First-principles data

Calculations on the (11-20) surface of BaMnP2S8 (space group P-3) (8.7 Å film) with HSE06 (remark: doubtful: it includes the strain energy of another functional's geometry) yield a surface energy σ of 0.32 J/m2.